Calculated properties

Compound	Space group	Case	Method	Remark	Net spin moment of the cell [μB]	Largest spin moment on one atom [μB]
chalcopyrite CuAlS2	I-42d	Ge substituting for Cu, 1 in 10	DFT-PBEsol	doubtful: the moment doesn't fit the electron count, so bands are partly filled on this k-mesh	0.852	0.166